Calculated properties

[WC] 2H-carborundum, -1% uniaxial strain along [0001]: lowest zone-centre optic mode frequency (negative when imaginary) = 253.5 1/cm
[MACE-MPA-0 (machine-learned potential)] orthorhombic CrFeCoNi (space group Pmm2, orthorhombic): lowest zone-centre optic mode frequency (negative when imaginary) = 110.9 1/cm
[MACE-MPA-0 (machine-learned potential)] Ba2Sn3 (space group Immm): lowest zone-centre optic mode frequency (negative when imaginary) = 38.23 1/cm
[GFN1-xTB (tight binding)] monoclinic SnSi₅C₆ (space group C2, monoclinic): lowest zone-centre optic mode frequency (negative when imaginary) = 168.8 1/cm
[revPBE] dhcp aluminium: lowest zone-centre optic mode frequency (negative when imaginary) = 81.38 1/cm
[AM05] cubic PtLiSi (space group F-43m, cubic): lowest zone-centre optic mode frequency (negative when imaginary) = 263.8 1/cm
[GGA-PBEsol] cubic Al₃BN₄ (space group P-43m, cubic), +1.2% biaxial strain in the (001) plane: lowest zone-centre optic mode frequency (negative when imaginary) = 328.4 1/cm, mean electronic dielectric constant ε∞ = 4.913, directionally averaged long-wavelength refractive index = 2.216, refractive index difference ne − no = 0.001
[GGA-PBEsol] tetragonal TiRu₂Al (space group P4/mmm, tetragonal), +3% uniaxial strain along [001], other dimensions held: lowest zone-centre optic mode frequency (negative when imaginary) = 150.8 1/cm
[PW91] AuHO₂, 2D slab (remark: doubtful): lowest zone-centre optic mode frequency (negative when imaginary) = 211.2 1/cm
[PBE+D3(BJ)] orthorhombic CaMgAsI (space group Pmm2, orthorhombic), +3% biaxial strain in the (001) plane: lowest zone-centre optic mode frequency (negative when imaginary) = 41.13 1/cm
[GGA-PBE] rhombohedral Sr₂NCl (strontium nitride chloride) (space group R-3m, rhombohedral): lowest zone-centre optic mode frequency (negative when imaginary) = 101.9 1/cm, mean electronic dielectric constant ε∞ = 4.677, directionally averaged long-wavelength refractive index = 2.163
[SevenNet-l3i5 (machine-learned potential)] rhombohedral Zr₄NbN₅ (space group R-3m, rhombohedral): lowest zone-centre optic mode frequency (negative when imaginary) = 86.60 1/cm
[GFN1-xTB (tight binding)] trigonal In₆P₅N (space group P31m, trigonal): lowest zone-centre optic mode frequency (negative when imaginary) = 47.98 1/cm
[LDA] alpha-tin(II) oxide (space group P4/nmm, tetragonal), -2.25% biaxial strain in the (001) plane, other dimensions held: lowest zone-centre optic mode frequency (negative when imaginary) = 119.8 1/cm
[GGA-PBEsol] SnGe (space group P63mc), -1.2% uniaxial strain along [0001]: lowest zone-centre optic mode frequency (negative when imaginary) = 33.57 1/cm
[Stillinger-Weber (force field)] trigonal CdHg₅Te₆ (space group P31m, trigonal): lowest zone-centre optic mode frequency (negative when imaginary) = 39.84 1/cm
[PET-OMAD-S (machine-learned potential)] AlGa3P4 (space group P-43m), +3% biaxial strain in the (001) plane: lowest zone-centre optic mode frequency (negative when imaginary) = 93.37 1/cm
[GFN1-xTB (tight binding)] SnSi3Ge4 (space group Amm2), -1% biaxial strain in the (001) plane: lowest zone-centre optic mode frequency (negative when imaginary) = 32.85 1/cm
[PET-OMat-S (machine-learned potential)] PdCoSi4 (space group P4/mmm): lowest zone-centre optic mode frequency (negative when imaginary) = 127.9 1/cm
[MACE-MPA-0 (machine-learned potential)] trigonal TaSiCSn (space group P3m1, trigonal): lowest zone-centre optic mode frequency (negative when imaginary) = -35.89 1/cm
[GFN1-xTB (tight binding)] WMoS₄, 2D slab, -0.5% biaxial strain in its plane: lowest zone-centre optic mode frequency (negative when imaginary) = 117.7 1/cm
[PET-MAD-S 1.6+D3(BJ) (machine-learned potential)] trigonal CuBiAsCl (space group P3m1, trigonal): lowest zone-centre optic mode frequency (negative when imaginary) = 34.73 1/cm
[GFN1-xTB (tight binding)] GaAl2P3 (space group Imm2): lowest zone-centre optic mode frequency (negative when imaginary) = 99.93 1/cm
[GGA-PBEsol] tetragonal NiRuAl₂ (space group P4/mmm, tetragonal): lowest zone-centre optic mode frequency (negative when imaginary) = 166.9 1/cm